beta-Ga2O3 (C2/m), Zn on Ga's site next to interstitial H, on the Ga site with 4 O neighbours at a mean 1.84 Å, net spin 1 μB at charge +1 and 0 μB at charge 0 by HSE06 (remark: from an extrapolated curve; such barriers missed their lab check, and real ones can be far lower) → Marcus capture barrier (electron capture at charge +1) 1.21 eV
4H-silicon carbide (No. 186), carbon-oxygen pair (C_{i}–O_{i}), M_tot = 1 μ_B at q = +1, M_tot = 0 μ_B at q = 0 by HISS (remark: other motions may carry the capture; such barriers missed their lab check, and real ones can be far lower) → Marcus capture barrier (electron capture at charge +1) 0.07 eV